Q: What does r2SCAN-D4//ωB97X-D3(BJ) give for gaseous SiHCl3 (name: trichlorosilane (TCS)) (remark: not checked against measurements)?
A: The anion VDE is 2.72 eV.

Task: estimate the rev-vdW-DF2 result for Ni5P4 (space group P63mc, no. 186).
Answer: maximum phonon frequency without LO-TO splitting 471 1/cm, E_ZPE 0.046 eV atom⁻¹ and S_vib at 298 K per mole of formula units 220.5 J/(mol K)

Q: What does r2SCAN+rVV10//rev-vdW-DF2 give for the reaction Al(C2H5)3Cl* + ScCp2* → Sc(C2H5)Cp2* + Al(C2H5)2Cl* on Al/Sc-terminated Al3Sc(111) (remark: the same calculation in rev-vdW-DF2 missed its lab check; close to its periodic image, so may depend on the cell's size; only an estimate, as no saddle converged)?
A: The barrier height from the separately adsorbed reactants is 0.59 eV.

Task: estimate the CCSD(T)//PBE0-D3(BJ) result for the gas-phase reaction Ge(CH2SiMe3)Cl3 → GeCl3 + CH2SiMe3.
Answer: bond dissociation energy at 298 K (as an enthalpy) 343.7 kJ mol⁻¹

Q: What does RPBE//rev-vdW-DF2 give for the reaction Al(CH3)3* + TiCl4* → Al(CH3)3Cl* + TiCl3* on Al-terminated Al3Ti(110) (remark: this method puts whole depositions too far uphill)?
A: The ΔEr (each adsorbed species calculated separately) is 0.28 eV.

Q: What does transition-state theory on rev-vdW-DF2//r2SCAN+rVV10 give for the reaction GeH4(g) → GeH3* + H* (dissociative adsorption) at the two atoms of one dimer (bare Ge and bare Ge) on clean (001) surface of germanium with 2×1 periodicity (2.56 nm² simulation cell) (remark: r2SCAN+rVV10 missed its lab check on barriers)?
A: The log rate (base 10, s⁻¹ per free site) with the gas at 1 Torr as the initial state, at 300 °C is -0.4, the log rate (base 10, s⁻¹ per free site) with the gas at 1 Torr as the initial state, at 400 °C is 0.1, the log rate (base 10, s⁻¹ per free site) with the gas at 1 Torr as the initial state, at 500 °C is 0.5, the log10 of the rate constant in s⁻¹ from the adsorbed state at 300 °C is 6.8, the log10 of the rate constant in s⁻¹ from the adsorbed state at 400 °C is 7.6 and the log10 of the rate constant in s⁻¹ from the adsorbed state at 500 °C is 8.2.

Task: estimate the r2SCAN-D4/SMD//B3LYP-D4 result for the aqueous cleavage of the Si-H bond of Si(SiH3)3-H (a cluster model of silicon) by water (helped by NH3) (3 further explicit waters, etchant at 1 mol/L, associative path) (remark: this method missed its lab check; the change with temperature is unreliable).
Answer: log10 of the pseudo-first-order Eyring rate constant per bond in s⁻¹ at 80 °C and 1 mol/L etchant -1.8

Q: What does ωB97M-V/SMD//B3LYP-D4 give for the reaction of H3PO4 with Si(CH3)(NH2)2–NHSiH3 (model compound for SiCN) that cleaves the Si–N linkage in aqueous solution (associative pathway, 3 additional explicit waters, etchant concentration 1 mol/L) (remark: this method missed its lab check)?
A: The relative Gibbs energy of the pre-reactive complex (25 °C, separated reactants as zero) is -13.9 kJ mol⁻¹, the first transition-state free energy referenced to the reactants at infinite separation (silicon–oxygen bond formation, 25 °C) is 8.2 kJ mol⁻¹, the free energy of intermediate 1 (adduct) at 25 °C with respect to the separated reactants is -31.3 kJ mol⁻¹, the ΔG(TS2, 2 H transfers) vs. separated reactants at 25 °C is -20.3 kJ mol⁻¹, the Gibbs free energy of the second intermediate (adduct) relative to the separated reactants at 25 °C is -63.1 kJ mol⁻¹ and the free energy of the third transition state (2 hydrogen transfers) relative to the isolated reactants at 25 °C is -0.5 kJ mol⁻¹.